Calculated properties

diamond cubic silicon, complex formed by B at a substitutional site and an interstitial C atom, most stable geometry for each charge state by DD-r2SCAN => lowest principal value of the elastic dipole tensor for q = +1, EF = E_VBM (positive = expansive) -7.7 eV, intermediate principal value of the force dipole tensor (elastic dipole, positive for dilation of the crystal) in the +1 charge state, EF at the valence band top -7.7 eV, maximum eigenvalue of the elastic dipole tensor Pij for q = +1 and EF = E_VBM (positive = expansive) 8.8 eV
IGZO (P2/m), Ga self-interstitial, Ga and Zn ordered in rows, charge +2, spin 1/2, about Cs symmetry, nucleus: O with 1 Ga at 1.91 Å, 1 Zn at 2.08 Å and 2 In at 2.22 Å, 2.96 Å from the atom with the most spin, mean of 2 alike by DD-PBE0 on HSE06 geometries (remark: this charge is never the stable one) => isotropic ¹⁷O hyperfine constant A_iso -88.2 MHz, ¹⁷O dipolar hyperfine coupling T (A∥ = a_iso + 2T) -12.6 MHz, ¹⁷O NQCC -2.67 MHz, spin-up minus spin-down electron count in the atom's Voronoi cell 0.084 electrons
SiMe4 adsorbed on bare C54-TiSi2(001), coverage 0.64 per nm², intact by rev-vdW-DF2 (remark: not checked against measurements; the thin slab distorts; the surface is metastable, as it has a lower form) => adsorbate binding energy Eb (more negative = stronger binding) -0.66 eV
wurtzite CoO(0001) with 5.7 bridging OH per nm² (a model of cobalt's native oxide), reaction O-H* + Hf(NMe2)4 → O-Hf(NMe2)3* + HNMe2 (Hf(NMe2)4 = tetrakis(dimethylamido)hafnium) at a full inhibitor layer of acetic acid (bound by AcOH + OH* → C2H3O2* + H2O; 5.7 per nm²), less one molecule per cell,, 1.40 nm² cell, gas at 10 Pa by transition-state theory on HSE06-D3(BJ)//r2SCAN+rVV10 (remark: not checked against measurements; with estimated vibrations) => Arrhenius activation energy Ea with the adsorbed state as initial state, T = 250 °C 1.60 eV, log10 of the forward rate constant from the adsorbed state (s⁻¹) at 250 °C -7.4, log10 of the rate constant of the reverse reaction in s⁻¹ at 250 °C 5.6, log10 γ (γ = reaction probability per collision) at 250 °C -19.6
Ru(0001) surface with a 1/4 ML p(2×2) oxygen adlayer in hcp hollow sites, Cl atom (bonded to 3 Ru of the surface; one of 2 alike) of reacted Si2Cl6 (split into Cl4Si2 (on O and Ru) and 2 × Cl (on Ru)), areal coverage of 0.99 per square nanometer by PBEsol ΔSCF on r2SCAN+rVV10 geometries (remark: its lab check passed, but had no case like this; other products may be lower) => Cl 2p3/2 binding energy (referenced to the Fermi level, calibrated to one measured line) 198.69 eV
baddeleyite-type hafnia, Hf vacancy, direction-averaged, defect charge -4, carrier-phonon scattering not included by r2SCAN + T-matrix and Boltzmann transport (remark: this method missed its lab check on dopants that give free carriers; the defect's scattering is probably a little low; the change in the bonds probably reaches beyond the atoms calculated; the host's anharmonic force constants fit less well than usual; a lower structure may have been missed; this charge state may not be the stable one) => phononic thermal conductivity at 300 K with 1 × 10¹⁷ defects per cubic centimeter 13.0 W m-1 K-1, lattice component of the thermal conductivity at 300 K with 1 × 10¹⁸ defects per cm³ 12.9 W m-1 K-1, lattice thermal conductivity κl (300 K, 1e19 defects/cm³) 12.1 W m-1 K-1, κL at 300 K with 1 × 10²⁰ defects/cm³ 8.31 W m-1 K-1, phonon thermal conductivity at 300 K and a defect density of 1 × 10²¹ cm⁻³ 3.56 W m-1 K-1
4H-silicon carbide, interstitial W atom, spin magnetic moments of 0 and 1 μB in charge states +4 and +3, respectively by HISS (remark: an unsure charge correction; such values missed their lab check) => PL FWHM (0 K, electron capture, initial charge +4) 0.39 eV
non-crystalline Al2O3 with 7.2 surface OH groups per square nanometer, reaction O-H* + AlMe2(OiPr) → O-AlMe2* + iPrOH (AlMe2(OiPr) = isopropoxodimethylaluminium) at a full inhibitor layer of (dimethylamino)trimethylsilane (bound by SiMe3(NMe2) + H* → SiC3H9* + C2H7N; 2.7 per nm²), less one molecule per cell,, surface cell area 1.11 nm², p = 10 Pa by transition-state theory on HSE06-D3(BJ)//r2SCAN+rVV10 (remark: not checked against measurements; one patch of a glass that a learned potential made; the slab has a lower form; with estimated vibrations) => base-10 logarithm of the per-site net rate in s⁻¹ at 150 °C, assuming no competing reactions 4.4, base-10 logarithm of the per-site net rate in s⁻¹ at 250 °C, assuming no competing reactions 4.3, base-10 logarithm of the per-site net rate in s⁻¹ at 350 °C, assuming no competing reactions 4.3
clean (111) facet of Cu2O, ordered monolayer of the sulfonic acid C10H5F17O3S (R-SO3H → RSO3* + H*, R = 1H,1H,2H,2H-perfluorodecyl, H* on a surface anion), areal density 3.23 nm⁻², 1-molecule supercell by optB88-vdW on rev-vdW-DF2 geometries (remark: not checked against measurements; a non-stoichiometric surface may be more stable; includes a rearrangement of the surface) => grafting energy per molecule from the vapour onto the ungrafted surface (favourable when negative) -3.54 eV
Zn at the Σ3 (112)[1-10] symmetric tilt grain boundary in fcc Cu, substituting for Cu 3.2 Å from the boundary plane, one solute atom per 0.63 nm² by DFT (r2SCAN) (remark: this method missed its lab check) => segregation energy from substitutional solution in bulk copper (negative when the solute is bound) -0.04 eV
non-crystalline SiO2 with 4.1 surface OH groups per square nanometer, reaction O-H* + HfCp(NMe2)3 → O-Hf(C5H5)(NMe2)2* + HNMe2 (HfCp(NMe2)3 = (cyclopentadienyl)tris(dimethylamido)hafnium) at a full inhibitor layer of trimethoxy(propyl)silane (bound by Si(nPr)(OMe)3 + H* → SiC5H13O2* + CH4O; 2.8 per nm²), less one molecule per cell,, simulation cell cross-section 1.45 nm² by ωB97M-V//r2SCAN+rVV10 (remark: not checked against measurements; one patch of a glass that a learned potential made; the slab has a lower form) => reaction energy from the separated reactants to the separated products -0.85 eV
gas-phase silylation SiH2Cl2 + SiH2Cl2 → SiHCl2SiHCl2 + H2 by ωB97X-D3(BJ) => ΔSr(T = 298 K, P = 1 bar) -41.6 J/(mol K), ΔZPVE from reactants to products -15.0 kJ/mol
palladium silicide (P-62m), vacancies created by randomly removing Si atoms, c = 5.8/100 per lattice site, or 17% relative to Si sites only by r2SCAN on PBEsol geometries (remark: many defects may have changed form on relaxing; a cell changed shape, which a film might not allow) => estimated relative weight of Si states in the Fermi-level PDOS 11 %, estimated relative weight of Pd states in the Fermi-level PDOS 89 %
(Zn, Ti)-codoped w-AlN with Zn on 16.7% and Ti on 16.7% of cation sites, (0001) film, +2% biaxial strain, one Al32Zn8Ti8N48 SQS, single-domain by r2SCAN+rVV10 (remark: this method missed its lab check) => piezoelectric modulus d33,f of a laterally clamped film along the surface normal 9.33 pm/V
TiN(111), with a full layer of F in the places of the next N, reaction Mo(CO)6 → Mo(CO)5* + CO, 0.93 nm² cell by r2SCAN+rVV10 (remark: this method missed its lab check on barriers; the saddle may be that of another motion) => activation energy from the adsorbed state 1.59 eV, TS energy relative to separated reactants 1.16 eV
thermal ALD of CuAl2 on Al-terminated θ-CuAl2(001) from [CuI]3, then AlH3(N(CH3)3), doses: 10 Pa for 2 s then 100 Pa for 10 s, with 5 s purges by a mean-field microkinetic model on rev-vdW-DF2 (worse than guessing on published processes) (remark: this model missed its lab check; growth from the precursor alone may be false; saturation is unsure, as dense layers rebuild the surface; unlimited, CVD-like growth from an endless supply of gas, off the film's composition; the amount may depend on the film's assumed reach; the co-reactant alone keeps depositing its own metal; growth may be false, as a reactant would probably just condense) => net Al growth per cycle at 100 °C 100000 atoms/nm², net Cu growth per cycle at 100 °C 82 atoms/nm²
(Na, In)-codoped w-ZnO with Na on 8.33% and In on 8.33% of cation sites, cell and ions relaxed to zero stress, one Zn40Na4In4O48 SQS cell, single ferroelectric domain by hybrid DFT (HSE06) (remark: not checked against measurements) => piezoelectric stress coefficient e33 1.22 C/m², piezoelectric stress coefficient e31 -0.56 C/m², piezoelectric stress coefficient e15 -0.42 C/m², effective piezoelectric stress coefficient e31,f of a clamped film -1.21 C/m²
homogeneous gas-phase protolytic reaction between Al(CH3)2Cl and CH3OH producing Al(CH3O)(CH3)Cl and CH4 by CCSD(T)//ωB97X-D3(BJ) (remark: the same calculation in ωB97M-V missed its lab check on activation energies) => ΔH‡(298 K) relative to separated reactants on the singlet surface -20.5 kJ/mol
OSG (SiCOH) with one methyl group per three Si atoms (modeled as Si30C10O55H30), one CO2 molecule, single-cell bottleneck, center-to-nearest-atom distance 1.24 Å in the pristine glass, closest approach 2.37 Å between C and H by rev-vdW-DF2 on r2SCAN+rVV10 geometries (remark: not checked against measurements; the glass is a bond-switching model; one of the path's saddles is unconfirmed, so the barrier may be too low) => percolation barrier for permeation through the glass, measured from the free gas 0.25 eV, energy barrier for diffusion along the easiest path through the glass (highest point minus lowest-energy site) 0.61 eV
Hf(OEt)4 adsorbed on Mo(110), with half a layer of O in threefold hollows (2×1), coverage 0.55 per nm², intact by rev-vdW-DF2 (remark: not checked against measurements; counts from the monomer, though the vapour can be largely dimers) => adsorbate binding energy Eb (more negative = stronger binding) -2.68 eV
gaseous HfF3(NMe2), name: (dimethylamido)trifluorohafnium by CCSD(T)//ωB97X-D3(BJ) (remark: not checked against measurements; a structure keeps a stray imaginary mode) => adiabatic ionization energy 8.63 eV
monoclinic zirconium dioxide, complex formed by O-site F and Zr-site Ge, charge -1, on the O site with 3 Zr at 2.05 to 2.16 Å, atom: Ge with 4 O at 1.93 to 2.39 Å and 1 F at 2.38 Å, part of the defect by HSE06 ΔSCF on r2SCAN geometries (remark: such values missed their lab check) => Ge 2p core-level shift with respect to Ge_Zr in the 0 charge state -1.78 eV
amorphous Ga2O3, O atom (bonded to 3 Ga at 1.91 to 1.96 Å), defect-free, quenched sample 4 by DFT (r2SCAN) (remark: such values missed their lab check; a learned potential made the glass) => ¹⁷O NMR quadrupolar coupling parameter C_Q 4.90 MHz, η (EFG) 0.42
gas-phase reaction Ta(NEt)Et3 → Ta(NEt)Et2 + Et by CCSD(T)//PBE0-D3(BJ) => reaction enthalpy for bond cleavage at 298 K 308.0 kJ/mol
substitutional Mg on one Si site 1.4 Å below the Si-terminated NiSi2(111) surface by RPBE on rescaled rev-vdW-DF2 geometries (remark: the same calculation in rev-vdW-DF2 missed its lab check on pure metals) => formation energy of substitutional Mg on the Si site (referenced to the elemental solids) 0.36 eV, solute segregation energy (zero at the corresponding site 4.6 Å deep, negative where this site is more stable) 0.61 eV
polar orthorhombic (Pca21) HfO2 with La on 12.5% of the cation sites, Ge on 6.25% of the cation sites and compensating vacancies on 3.12% of the O sites, stress-free, one quasi-random Hf26La4Ge2O62 cell by r2SCAN+rVV10 (remark: the polar phase is strongly distorted) => volume/cation 34.60 Å3, average polar anion displacement relative to the fluorite structure 0.164 angstrom
beta-ZrSi (Cmcm) by r2SCAN+rVV10//rev-vdW-DF2 (remark: not checked against measurements) => Gibbs formation energy at 200 °C, harmonic phonons -0.986 eV atom⁻¹, Gibbs formation energy at 300 °C, harmonic phonons -0.980 eV atom⁻¹, Gibbs formation energy at 400 °C, harmonic phonons -0.974 eV atom⁻¹
single Ti atom on freestanding pristine monolayer 1T-PtS2 by rev-vdW-DF2 on r2SCAN+rVV10 geometries (remark: the same calculation in r2SCAN+rVV10 missed its lab check; may not be converged) => saddle-point energy for passing through, measured from the free-atom limit -4.21 eV
amorphous In-Ga-Zn oxide (In:Ga:Zn = 1:4:1), Ga atom (bonded to 4 O; 2.75 Å from the defect) at interstitial H (charge -1; as a hydroxyl; nearest metals Ga at 2.4 Å, In at 2.4 Å, Ga at 2.6 Å, Ga at 2.7 Å and Ga at 3.3 Å) by LAK on r2SCAN geometries (remark: such values missed their lab check; a learned potential made the glass; metals trap two of the electrons, and in HSE06 such forms are almost never as stable as charge +1; includes a lasting rearrangement of the glass) => ⁷¹Ga QCC (C_Q) -16.5 MHz
α-germanium monotelluride, Ge-site Rh by r2SCAN+rVV10 (remark: this charge state isn't settled) => nearest-neighbour Rh–Te distance, charge state 0 2.70 angstrom, off-center displacement of Rh (charge state 0) 0.24 angstrom, nearest-neighbour Rh–Ge distance, charge state -3 2.43 angstrom, off-center displacement of Rh (charge state -3) 2.93 angstrom
bixbyite indium(III) oxide, O-site H by DD-RSH-CAM => nearest-neighbour H–In distance, charge state +1 2.10 angstrom, off-center displacement of H (charge state +1) 0.18 angstrom
gas-phase reaction SnH2Et2 → SnHEt2 + H by CCSD(T)//PBE0-D3(BJ) => reaction enthalpy for bond cleavage at 298 K 319.8 kJ/mol